{"formula": "YSc₂InN₄", "sg": "Cmmm", "xc": "r²SCAN", "longest distance from Sc to its first shell of neighbours [Å]": 2.345}
{"formula": "LiInSe2", "sg": "P-4m2", "experimental value": "LiInSe2 (orthorhombic, Pna21): static permittivity 8.5", "xc": "GGA-PBEsol", "remark": "doubtful", "static dielectric constant": 9.5}
{"formula": "Li2LuBiTe4", "sg": "P2/m", "xc": "r²SCAN", "remark": "doubtful", "electron effective mass [m_e]": 0.25}
{"formula": "CaMgAgY", "sg": "F-43m", "case": "+1.2% uniaxial strain along [110]", "xc": "HSE", "volume [Å³/atom]": 27.0}
{"formula": "Li2Te", "sg": "P63/mmc", "xc": "SG4", "remark": "without LO-TO splitting", "highest zone-center phonon [cm-1]": 482}
{"formula": "LiNbOsSi", "sg": "F-43m", "xc": "MS2", "volume [Å³/atom]": 13.7}
{"formula": "W₃Ta", "sg": "Pmm2", "xc": "SevenNet-0 (machine-learned potential)", "shear modulus (Hill average) [GPa]": 75.55, "Young's modulus (Hill average) [GPa]": 208.8, "Poisson's ratio (Hill average)": 0.382, "longitudinal speed of sound in a polycrystal [km/s]": 4.669, "transverse speed of sound in a polycrystal [km/s]": 2.043, "elastic Debye temperature [K]": 268.2}
{"formula": "La₃LuO₆", "sg": "P3m1", "case": "uniaxially strained by +3.6% along [0001], zero transverse strain", "xc": "GGA-PBEsol", "remark": "without LO-TO splitting", "highest zone-center phonon [cm-1]": 526}